DFT (r2SCAN) run on Nb4Ru4Ir [I4/mmm] finished: mean atomic volume = 15.6 A^3/atom